CeSnS4 [P4/mmm] by DFT (PBEsol) (remark: doubtful: the cell and its end members may not have kept one structure) -> energy of mixing from CeS2 and SnS2 in the Fm-3m structure 8.027 meV/atom
Ce3SnS8 [Pm-3m] by DFT (PBEsol) (remark: doubtful: the cell and its end members may not have kept one structure) -> energy of mixing from CeS2 and SnS2 in the Fm-3m structure 13.68 meV/atom